Calculations on an O atom (of a hydroxyl; neighbours Ga at 1.92 Å (which has 4 O), Zn at 2.16 Å (5 O); H at 0.975 Å; 0.97 Å from the defect) at interstitial H (charge +1; as a hydroxyl; nearest metals Ga at 2.3 Å, Zn at 2.4 Å, Zn at 2.6 Å, In at 2.8 Å and In at 2.8 Å) in a-InGaZnO4 (1 eV broadening, energies calibrated against the measured ZnO peak) with LAK with a full core hole on r2SCAN geometries (remark: not checked against measurements; a learned potential made the glass; includes a lasting rearrangement of the glass) yield a X-ray absorption cross-section σ at O K-edge peak 1 of 2 of 1.27 Mb and a X-ray absorption cross-section σ at the 2nd of 2 O K-edge peaks of 0.54 Mb.
With r2SCAN on r2SCAN+rVV10 geometries, we obtain for a surface O atom (bonded to H and Si, and to Hf of the adsorbate; 0.3 Å below the adsorbate-free surface's top heavy atom) beside the adsorbed product of the step O-H* + O-Hf(OMe)3* → (O)2Hf(OMe)2* + MeOH (earlier: Hf(OMe)4 monomer binds at O-H and loses OMe as MeOH) on amorphous SiO2 with a surface OH density of 4.1 nm⁻² (areal coverage of 0.69 per square nanometer) (remark: one small patch, and a learned potential made the glass; the surface is metastable, as it has a lower form; the product may have lower forms) a ground-state Bader charge of O of -1.45 e and a final-state Bader charge of O, including the core-hole charge of -1.03 e.